Within rev-vdW-DF2, the reaction RhCp(CO)2* → Rh(cyclo[CCHCHCHCH])(CO)2* + H* on Al/Rh-terminated RhAl(110) (remark: this method missed its lab check) is found to have a barrier height from the adsorbed reactant to the transition state of 0.75 eV and a saddle-point energy with respect to the gaseous reactant of -1.89 eV.
the reaction Ti(CH3)Cl2* → TiCl2* + CH3* on Al-terminated γ-TiAl(110) was studied in rev-vdW-DF2 (remark: this method missed its lab check; the saddle has no imaginary mode on a rigid slab; the saddle is mainly another motion than the bond's breaking), where its barrier height from the adsorbed reactant to the transition state equals 0.67 eV.
SiHI* -> SiH* + I* on IrSi(011) with Si termination, in the b < a < c setting was studied in rev-vdW-DF2 (remark: this method missed its lab check), where its barrier height from the adsorbed reactant to the transition state equals 0.41 eV.
Within rev-vdW-DF2, the CoSi(100) surface reaction SiHN(C(CH3)(NCH(CH3)2))(CH(CH3)2) → iPr-amd + SiH (Co/Si termination, all species adsorbed) (iPr-amd: N,N'-diisopropylacetamidinate) (remark: this method missed its lab check) is found to have a barrier height from the adsorbed reactant to the transition state of 0.14 eV.
Within r²SCAN+rVV10//rev-vdW-DF2, HCN_ads → CH_ads + N_ads on silicon-terminated Mo3Si(110) (remark: the same calculation in rev-vdW-DF2 missed its lab check) is found to have a barrier height from the adsorbed reactant to the transition state of 0.96 eV and a saddle-point energy with respect to the gaseous reactant of -0.63 eV.
Within optB88-vdW//rev-vdW-DF2, the reaction BH2N(C(CH3)(NCH3))(CH3)* → Me-amd* + BH2* on Ru(0001) (Me-amd: N,N'-dimethylacetamidinate) (remark: the same calculation in rev-vdW-DF2 missed its lab check) is found to have a barrier height from the adsorbed reactant to the transition state of 0.86 eV and a saddle-point energy with respect to the gaseous reactant of -2.40 eV.
SiI2N(CH3)2* → N(CH3)2* + SiI2* on Si-terminated NbSi2(10-12) was studied in r²SCAN+rVV10//rev-vdW-DF2 (remark: the same calculation in rev-vdW-DF2 missed its lab check), where its barrier height from the adsorbed reactant to the transition state equals 0.54 eV.
Within optB88-vdW//rev-vdW-DF2, the reaction Al(C2H5)(Cp)* → Al(Cp)* + C2H5* on Al-terminated θ-CuAl2(001) (remark: the same calculation in rev-vdW-DF2 missed its lab check; a bond is so stretched that an adsorbate may be little more than its pieces; the path may not begin at the reactant's pose) is found to have a barrier height from the adsorbed reactant to the transition state of 0.41 eV.
ring opening of adsorbed cyclo[C(CH2CH3)(O)CCCHCHCH] to CH3CH2C(O)CCCHCHCH* on Mo(321) was studied in RPBE//rev-vdW-DF2, where its barrier height from the adsorbed reactant to the transition state equals 0.33 eV.
Within RPBE//rev-vdW-DF2, CH3CHCH* → CH3CCH* + H* on the Sc/Si-terminated ScSi(010) surface (lattice constants c < a < b) (remark: the program warned about an electronic state) is found to have a barrier height from the adsorbed reactant to the transition state of 1.30 eV.
Within rev-vdW-DF2, the reaction PH3* → PH2* + H* on Ru/Si-terminated CsCl-type RuSi(110) (remark: this method missed its lab check; the saddle is mainly another motion than the bond's breaking) is found to have a barrier height from the adsorbed reactant to the transition state of 0.28 eV and a saddle-point energy with respect to the gaseous reactant of -1.19 eV.
Within optB88-vdW//rev-vdW-DF2, *SiH2Br → *SiHBr + *H on C54-TiSi2(111) (Si-terminated) (remark: the same calculation in rev-vdW-DF2 missed its lab check) is found to have a barrier height from the adsorbed reactant to the transition state of 0.27 eV.
the reaction SiClCH3* → CH3* + SiCl* on Si-terminated TaSi2(10-12) was studied in rev-vdW-DF2 (remark: this method missed its lab check; a lower path, on which other bonds change too, may exist), where its barrier height from the adsorbed reactant to the transition state equals 1.30 eV.
the reaction Ti(NH)Cl4* → Ti(NH)Cl3* + Cl* on N/Ti-terminated TiN(100) was studied in RPBE//rev-vdW-DF2, where its barrier height from the adsorbed reactant to the transition state equals 0.45 eV.
the reaction CH3N(C)CH3* → CH3N(C)CH2* + H* on Al/Co-terminated CoAl(110) was studied in RPBE//rev-vdW-DF2, where its barrier height from the adsorbed reactant to the transition state equals 1.55 eV.
the formation of MoOCl* and NH2* from MoO(NH2)Cl* on the Mo/N-terminated (001) facet of β-phase Mo2N was studied in RPBE//rev-vdW-DF2, where its barrier height from the adsorbed reactant to the transition state equals 0.62 eV.